Li2Si3O7 [Pbcm]
functional: r²SCAN
electronic permittivity: 2.36
ionic permittivity: 2.28
refractive index: 1.54
birefringence: 0.012
reflectance below the gap: 0.045
electronic polarisability: 10.7 Å³ per formula unit

K4ZnP2 [R-3m]
functional: r²SCAN + spin-orbit coupling
remark: The undoped crystal's own electrons and holes change the coefficient by 10 μV/K or more up to 10¹⁸ per cm³ at 900 K, and the second set's often at heavier doping and lower temperature too. Those values hang on the gap, and on giving electrons and holes the same relaxation time. r2SCAN usually makes a gap too narrow. HSE06 gives these bands a gap of 1.69 eV
undoped Seebeck coefficient with scattering by density of states (900 K): -712 μV/K